Calculated properties

compound, symmetry, theory, calculated band gap [eV]
TaNbTe4, P1, r2SCAN+rVV10, 0.00